Computed values

Q: What does HSE give for Y substituting for Al (Y_Al) in rhombohedral lanthanum aluminium oxide (space group R-3c)?
A: The FWHM at 300 K of the luminescence from electron capture by a centre of charge +1 is 0.74 eV.

Q: What does r²SCAN ΔSCF on r²SCAN+rVV10 geometries give for an F atom (bonded to C, and to Mo of the surface) of intact adsorbed CF2 on Mo(110), with half a layer of O in threefold hollows (2×1) (coverage 0.89 per nm²) (remark: not checked against measurements)?
A: The BE(F 1s) + Φ(adsorbate-free surface) − BE(F 1s, F bonded to C in CF2 gas) is -4.98 eV, the F 1s BE shift, initial-state part (adsorbate-free surface WF added, reference: F bonded to C in gas-phase CF2) is -0.97 eV and the F 1s BE shift due to final-state effects, referenced to F bound to C in CF2 vapor (WF of the adsorbate-free surface added to the BE) is -4.01 eV.

Task: estimate the r²SCAN with a full core hole result for an O atom (of a hydroxyl; neighbours Ga at 1.90 Å (which has 4 O), Ga at 2.06 Å (5 O); H at 0.977 Å; 0.98 Å from the defect) at interstitial H (charge +1; as a hydroxyl; nearest metals Ga at 2.4 Å, Ga at 2.6 Å, Ga at 2.9 Å, Ga at 2.9 Å and In at 3.1 Å) in In-Ga-O in the amorphous phase (In:Ga at. ratio 1:5) (smeared by 1 eV, energy axis anchored to the peak position measured for ZnO) (remark: such values missed their lab check; a learned potential made the glass; includes a lasting rearrangement of the glass).
Answer: E_onset (O K-edge, σ = 0.25 Mb) 534.22 eV, O K-edge XAS centroid (528–548 eV) 539.46 eV and X-ray energy at which the O K-edge absorption has its only peak 537.2 eV

Q: What does DFT-LDA give for zinc and tin co-doped GaN, rocksalt phase, at 8.33% and 8.33% of the cation sites, respectively (zero external stress, random alloy modelled by one Ga40Zn4Sn4N48 SQS) (remark: the same calculation in r2SCAN+rVV10 missed its lab check)?
A: The ΔE vs. wurtzite (B4) is 779.3 meV per formula unit.

Task: estimate the r²SCAN+rVV10 result for the reaction Si-N + HBr → Si-Br + H-N of one molecule with one Si-N bond in amorphous Si4O5N2 (at one 1.62 Å bond picked for a low transition state, with the attacked Si bonded to 4 N, and the leaving N to 2 Si at an angle of 142° to the bond, before the molecule comes) (remark: a learned potential made the glass).
Answer: q_Bader(attacked Si) 3.09 e and Bader effective charge of the departing N atom -2.23 e

Q: What does r²SCAN+rVV10 give for a surface Ir atom (bonded to H and 9 Ir; level with the adsorbate-free surface's top heavy atom; one of 2 alike) beside the adsorbed product of the step C5H5* → C5H4* + H* (earlier: Cp is adsorbed alone) on bare Ir(111) slab (adsorbed at a surface density of 0.98 × 10¹⁴ per cm²) (remark: the product may have lower forms)?
A: The length of the Ir–H bond is 1.93 angstrom, the d_min(Ir–Ir) is 2.64 angstrom and the maximum Ir–Ir bond length is 2.85 angstrom.

Q: What does r²SCAN on r²SCAN+rVV10 geometries give for the reaction Si-O + CH3OH → Si-OCH3 + H-O of one molecule with one Si-O bond in amorphous HfSiO4 (at the bond with the lowest transition state found) (remark: barely checked against measurements; a learned potential made the glass; probably about 0.2 eV too low, to judge by coupled cluster on molecules; the search is unsure in glasses with a metal; the molecule may have easier ways to react; the attacked bond doesn't fully break; includes the molecule's move from another atom, where it may react more easily)?
A: The activation energy Ea from the lowest-energy pre-reaction state at the bond is 1.42 eV.

Task: estimate the ωB97M-V/SMD//B3LYP-D4 result for the conversion of H2O and Al(OH)2(PH2)(H2O) to PH3 and Al(OH)3(H2O) in an aqueous medium (in pure water, 1 M undissociated molecules, continuum solvation only) (remark: checked against only a few measurements).
Answer: change in Gibbs energy on reaction at 25 °C -95.0 kJ/mol and electronic energy change of the reaction -75.9 kJ/mol

Q: What does ωB97M-V/SMD//B3LYP-D4 give for the second transition state in the aqueous cleavage of the Mo-O bond of MoO2(OH)-OMoO2OH (a cluster model of MoO3) by H3PO4 (2 further explicit waters, etchant at 1 mol/L, a path on which the metal first binds the new group; at this point: H transfer)?
A: The WBI of the Mo–O bond to the leaving group is 0.22, the IAO charge on the central Mo atom is 1.88 e and the intrinsic atomic orbital (IAO) charge of the departing oxygen is -0.81 e.

Q: What does r²SCAN+rVV10 give for a freestanding (100)-oriented tetragonal Hf0.5Zr0.5O2 (P42/nmc) thin film with a thickness of 8 cation layers (Miller indices referred to a 3.6 × 3.6 × 5.2 Å cell, alternating Hf and Zr planes, 1×2 supercell, clean surfaces) (remark: not checked against measurements; it may have no barrier to the lower form; only metastable)?
A: The surface stress along the 5.18 Å cell edge (tensile positive) is -0.13 N/m, the in-plane surface stress normal to the 5.18 Å lattice vector (positive = tensile) is 8.35 N/m and the magnitude of the surface stress fxy (x along the 5.18 Å cell edge) is 0.01 N/m.

Q: What does HSEsol give for Ca on Sn's site in rutile SnO2 (space group P42/mnm) (in its lowest form at each charge) (remark: the supercell may bias an open shell's anisotropy; not checked against measurements)?
A: The minimum principal component of the elastic dipole tensor, charge state -1, Fermi level at the valence band maximum (positive for expansion) is 15.4 eV, the middle eigenvalue of the elastic dipole tensor, charge state -1, EF at the valence band maximum (positive for lattice expansion) is 15.7 eV and the P_max(q = -1, EF = E_VBM), largest eigenvalue of the elastic dipole tensor (positive = expansion) is 18.1 eV.

Q: What does HSE06 ΔSCF on r²SCAN geometries give for the N-Sr pair (N_O–Sr_Zr) in monoclinic zirconium(IV) oxide (charge -1, on the O site with 3 Zr at 2.05 to 2.16 Å, atom: N with 1 O at 1.53 Å, 3 Zr at 2.08 to 2.53 Å and 1 Sr at 2.68 Å, part of the defect) (remark: such values missed their lab check)?
A: The N 1s core-level shift with respect to N_O in the -1 charge state is 2.63 eV.

Q: What does BEEF-vdW on rev-vdW-DF2 geometries give for an ordered monolayer of the phosphonic acid C11H25O4P (R-PO(OH)2 → RPO3H* + ½ H2, R = 11-hydroxyundecyl) on adsorbate-free Al(111) surface (1-molecule cell, 3.63 molecules/nm²) (remark: this kind of calculation missed its lab check; such changes were mostly too negative; a thicker slab binds a little more weakly)?
A: The work function shift ΔΦ on coating is -0.77 eV.

Task: estimate the HSE result for the C-Ca pair (C_Al–Ca_Al) in corundum (aluminum(III) oxide) (charge -3, spin 1/2, about C1 symmetry, nucleus: O with 1 C at 1.41 Å, 2 Al at 1.85 to 1.92 Å and 1 Ca at 2.12 Å, 1.41 Å from the atom with the most spin).
Answer: ¹⁷O Fermi contact term -16.5 MHz, anisotropic part b of the ¹⁷O hyperfine interaction (A∥ = a_iso + 2b) -11.2 MHz, oxygen-17 quadrupole coupling constant (QCC) -7.75 MHz, ηQ 0.53, local spin population from Voronoi analysis 0.061 electrons and Ns↑ − Ns↓ in the atom's PAW sphere 0.002 electrons

Q: What does PBEsol ΔSCF on r²SCAN geometries give for Pb substituting for Ga (Pb_Ga) in wurtzite gallium mononitride (charge +1, atom: N with 3 Ga at 1.96 Å and 1 Pb at 2.14 Å, 2.1 Å from the defect) (remark: such values missed their lab check)?
A: The N 1s core-electron binding energy shift (ΔCEBE) relative to the pristine lattice is 0.59 eV.

Q: What does HSE give for Mn on B's site in cubic BAs (space group F-43m) (remark: this method missed its lab check on levels)?
A: The zero-phonon line for electron capture in charge state 0 is 1.12 eV, the E_rel (e⁻ capture at q = 0) is 0.14 eV, the avg. phonon energy (e⁻ capture at q = 0) is 66 meV, the lower bound on the Huang–Rhys factor S for electron capture in charge state 0 is 2.1, the classical energy barrier to non-radiative electron capture by the defect in charge state 0 is 1.77 eV and the emission peak energy for radiative electron capture in charge state 0 is 0.99 eV.